Computed values

Formula; Symmetry; Case; Method; Remark; Result
InGaZnO4; No. 10; Zn_Ga–Sn_In pair, Ga and Zn ordered in rows, charge +1, spin 1/2, on the In site with 6 O at a mean 2.19 Å, about Cs symmetry, nucleus: O with 1 Ga at 1.94 Å and 2 Zn at 2.06 to 2.07 Å, with the most spin; HSE06; -; "¹⁷O A_iso -53.4 MHz; ¹⁷O anisotropic HFCC A_aniso (A∥ = A_iso + 2A_aniso) -121 MHz; oxygen-17 quadrupole coupling constant (QCC) -12.4 MHz; electric field gradient asymmetry parameter 0.20; site spin magnetisation (Voronoi-cell integration) 0.791 electrons; s-orbital spin population in the atom's PAW sphere 0.012 electrons"
non-crystalline SiO2; -; reaction Si-O + HBr → Si-Br + H-O of one molecule with one Si-O bond, at the TS for cleavage of one typical Si–O bond (length 1.61 Å, Si–O–Si angle 158°, Si center bound to 4 O, departing O to 2 Si); r²SCAN+rVV10; a learned potential made the glass; "separation between the Si under attack and the departing O 1.97 Å; distance between the attacked Si and the Br of the molecule 2.40 Å; interatomic distance between the reacting molecule's Br and the migrating H 2.19 Å; r(leaving O···transferred H) 0.99 Å"